Calculated properties

## H-terminated Si(100)-(2×1) (one H per dimer atom), gain peak (mostly the antisymmetric deformation of CH3 bonded to C) in the infrared difference spectrum (after less before, reacting groups only, field normal to the surface, 20 cm-1 line width) of the step Si-H* + Hf(MeCp)2Me(OMe) → Si-Hf(MeCp)2(OMe)* + CH4, computational cell 1.2 nm² in area
r2SCAN+rVV10 results
remark: not checked against measurements; the product may have lower forms
per-cell gain in infrared absorption intensity, given as that of one equally tall line: 9.0 km/mol